1. trigonal BiSb2Te3 in P-3m1: r2SCAN+rVV10 formation energy per atom -0.16 eV/atom
2. trigonal As2Se3 (arsenic triselenide) in P-3m1: hybrid DFT (HSE06) theoretical smallest valence-to-conduction band separation at the same k-point 0.89 eV, theoretical band-gap energy (incl. SOC) 0.82 eV [measured: As2Se3 (amorphous): optical gap 1.76 eV (Tauc plot); As2Se3 (phase not stated): smallest direct gap 2.2 eV (single crystal, optical absorption and photoconduction)]
3. monoclinic CuPd6Sb in C2/m: DFT (r2SCAN) volume-normalised absorption cross-section of a small spherical particle in water over 400–700 nm 18 μm²/μm³, volume-normalised absorption cross-section of a small spherical particle in water over 700–1350 nm 4.2 μm²/μm³
4. tetragonal Sn2TiO6 in P4_2/mnm: DFT (r2SCAN) bulk modulus 217 GPa
5. rhombohedral Cu2Mg2CaSi2 in R-3m: DFT (r2SCAN) imaginary dielectric function ε_2 (interband only) at 0.5 eV 6.2, imaginary dielectric function ε_2 (interband only) at 0.75 eV 2.0, imaginary dielectric function ε_2 (interband only) at 1 eV 0.93, imaginary dielectric function ε_2 (interband only) at 1.25 eV 4.1, imaginary dielectric function ε_2 (interband only) at 1.5 eV 13, imaginary dielectric function ε_2 (interband only) at 2 eV 13
6. tetragonal InMn4Hf5 in P4/mmm: DFT (r2SCAN) logarithmic volume derivative of the magnetic moment 1.38, bulk modulus (K) 116 GPa
7. orthorhombic BiLa4Se3 in Pmmm: r2SCAN+rVV10 density of states at the Fermi energy 0.56 per eV per atom
8. BaZn3F9 in P6/mmm: DFT (r2SCAN) imaginary dielectric function ε_2 (interband only) at 0.5 eV 4.4, imaginary dielectric function ε_2 (interband only) at 0.75 eV 1.5, imaginary dielectric function ε_2 (interband only) at 1 eV 0.37, imaginary dielectric function ε_2 (interband only) at 1.25 eV 0.42, imaginary dielectric function ε_2 (interband only) at 1.5 eV 0.42, imaginary dielectric function ε_2 (interband only) at 2 eV 0.05
9. tetragonal Zn2GeSiAs4 in I-42m: DFT (r2SCAN) mean Zn Bader volume 15.4 Å3, mean Ge Bader volume 19.6 Å3, mean Si Bader volume 14.7 Å3, mean As Bader volume 27.6 Å3
10. orthorhombic KH3S2 in Cmc2_1: hybrid DFT (HSE06) theoretical VBM–CBM gap 4.77 eV
11. tetragonal BiCaO2At in I4mm: DFT (r2SCAN) calcium electric field gradient (V_zz) 2.71 ×10²¹ V/m², quadrupole asymmetry parameter for calcium 0.00, Ca quadrupolar coupling constant C_Q (absolute value) 2.67 MHz, highest-frequency Ca NQR line 0.573 MHz, bismuth electric field gradient (V_zz) -16.3 ×10²¹ V/m², quadrupole asymmetry parameter for bismuth 0.00
12. monoclinic CeLa2Rb2O6 in C2/m: DFT (r2SCAN) formation energy per atom -3.03 eV/atom
13. cubic Ga2Ni6Zr3 in Im-3m: DFT (r2SCAN) orbital-resolved DOS at E_F for Zr 4d (eV⁻¹ per Zr atom) 1.37, orbital-resolved DOS at E_F for Ni 3d (eV⁻¹ per Ni atom) 0.55, orbital-resolved DOS at E_F for Ga 4s (eV⁻¹ per Ga atom) 0.017, orbital-resolved DOS at E_F for Ga 4p (eV⁻¹ per Ga atom) 0.56
14. double perovskite IrPr2NaO6: DFT (r2SCAN) elastic tensor component C46 -1.9 GPa
15. monoclinic CrInBr6 in C2: r2SCAN+U+rVV10 shifted to the HSE06 gap absorption threshold for vertical transitions at α = 1 μm⁻¹ 3.31 eV, theoretical absorption onset energy minus bandgap 0.12 eV, absorption threshold for vertical transitions at α = 10 μm⁻¹ 3.41 eV, absorption coefficient at 589 nm from direct transitions 0.00 per μm, theoretical maximum power conversion efficiency of a 0.5 μm thick solar cell from direct absorption 2.2 %
16. rhombohedral Mo2NbSe2S4 in R3m: hybrid DFT (HSE06) theoretical smallest valence-to-conduction band separation at the same k-point 0.28 eV